First-principles data

r2SCAN gives PaRbF6 (No. 225) an E_form of -3.83 eV/atom.
r2SCAN predicts that FeBaF5 (No. 8) has an E_form of -3.27 eV/atom.
r2SCAN+rVV10 predicts that Cs3SbTe4 (No. 217) has an E_form of -0.84 eV/atom.
r2SCAN gives Be15Ni2Nb2 (No. 166) an E_form of -0.28 eV/atom.
PBE gives ZnLi3H5 (No. 140) an E_form of -0.18 eV/atom.
r2SCAN+rVV10 predicts that α-RbN3 (No. 140) has an E_form of -0.24 eV/atom. As measured, it has a formation enthalpy of -0.42 kJ/mol (298 K).
r2SCAN+rVV10 gives W4Na2O13 (No. 8) an E_form of -2.32 eV/atom. When W4Na2O13 (P-1) is measured, the formation enthalpy is -4146 kJ/mol.
r2SCAN+rVV10 predicts that CuUPO (No. 129) has an E_form of -1.87 eV/atom.
r2SCAN predicts that Pt2PbO6 (No. 31) (without spin polarization) has an E_form of -0.69 eV/atom.
r2SCAN predicts that URuSi (Pnma) has an E_form of -0.60 eV/atom.
r2SCAN predicts that Ta2Hf3Si3B (No. 193) has an E_form of -0.84 eV/atom.
r2SCAN+rVV10 gives Li5GeP3 (No. 12) an E_form of -0.66 eV/atom.
r2SCAN gives ReB2-type WB2 (No. 194) an E_form of -0.37 eV/atom.
r2SCAN+U gives ErCrO3 (Pnma) an E_form of -3.28 eV/atom.
PBEsol predicts that Al2Ho (No. 227) has an E_form of -0.53 eV/atom.
r2SCAN+rVV10 predicts that LuBi3O6 (R3) has an E_form of -1.92 eV/atom.
r2SCAN gives YLiTe2 (No. 166) an E_form of -1.54 eV/atom.
r2SCAN predicts that Ga2V3Hf3B (No. 189) has an E_form of -0.46 eV/atom.
r2SCAN gives Li2Mg5Ni3O10 (P-1) an E_form of -2.20 eV/atom.
r2SCAN+U predicts that PdMnF4 (No. 113) has an E_form of -2.19 eV/atom.
r2SCAN+rVV10 predicts that Sr2H3Cl (P-3m1) has an E_form of -1.27 eV/atom.
PBE gives A15 W (without spin polarization) an E_form of 0.09 eV/atom.
HSE06 predicts that AlAgNa2P2 (No. 72) has an E_form of -0.52 eV/atom.
r2SCAN predicts that AlScSr2O5 (No. 46) has an E_form of -3.40 eV/atom.
r2SCAN gives TaTiB4 (No. 71) an E_form of -0.94 eV/atom.
rev-vdW-DF2 predicts that As2SeS2 (No. 5) has an E_form of -0.14 eV/atom.
r2SCAN+rVV10 gives KReO4 (I41/a) an E_form of -2.06 eV/atom. Experimentally, KReO4 (I41/a) has a formation enthalpy of -263 kcal/mol.
r2SCAN+rVV10 gives AcICl3 (No. 4) an E_form of -2.33 eV/atom.
PBE gives Os2TbSi2 (No. 139) an E_form of -0.71 eV/atom.
r2SCAN+U+rVV10 predicts that Mn4SiO4(TeO3)Br2 (P21/m) has an E_form of -1.97 eV/atom.
r2SCAN predicts that Fe2PbBaO5 (No. 74) has an E_form of -1.95 eV/atom.
r2SCAN+rVV10 gives Mo2Na3Br9 (No. 1) an E_form of -1.17 eV/atom.